Calculated properties

According to r2SCAN+SOC, the Ba₃In₂Ge₂(1 0 0) surface [Immm] (11.2 Å film) has a workfunction of 3.16 eV.
At the r²SCAN level, the HfZr₄Ag(1 1 0) surface [P4/mmm] (4.4 Å film) shows a workfunction of 3.88 eV.
At the HSE06 level, the MnCuGa(10-10) surface [P6₃/mmc] (10.6 Å film) shows a workfunction of 4.72 eV.
According to r²SCAN, the ScTi₃(0 0 1) surface [Pmmn] (20.9 Å film) has a workfunction of 3.42 eV.
At the r2SCAN+rVV10 level, the NiAuSn₃(1 1 0) surface [P2₁/c] (9.2 Å film) shows a workfunction of 4.27 eV.
According to r²SCAN, the MnRh₅In₄(1 0 1) surface [P4/mmm] (6.2 Å film) has a workfunction of 3.88 eV.
At the vdW-DF-cx level, a (0001) film of La2Pt6Zn (about 12 Å thick (on the ordered crystal's own axes), with Ir for the outermost Pt) shows a workfunction of 5.44 eV.
At the PBEsol level, the BaPd₂Ga(11-20) surface [R-3m] (6.6 Å film) shows a workfunction of 3.33 eV.